Simulation summary

PBEsol predicts that orthorhombic PtSi (Pnma, No. 62) (uniaxial strain ε = +2% along [010]) has a longest Pt–neighbour distance in the first coordination sphere of 2.906 Å and a mean strain normal to the load axis of -0.685 %.
LDA predicts that LiPt4Au2Cd (Pmmm, No. 47) ((001) biaxial strain, ε = -1.2%) has a longest Pt–neighbour distance in the first coordination sphere of 2.862 Å and an ε_⊥ (normal to the (001) plane) of 1.714 %.
r²SCAN gives CoPt2NiSi4 (Pm) (-2% biaxial strain in the (010) plane) a longest Pt–neighbour distance in the first coordination sphere of 2.895 Å and an ε_⊥ (normal to the (010) plane) of 2.465 %.
PBE+D3(BJ) predicts that HfPtS4 (P2/m, No. 10) ((100) biaxial strain, ε = +0.75%) has a longest Pt–neighbour distance in the first coordination sphere of 2.444 Å and an ε_⊥ (normal to the (100) plane) of -0.653 %.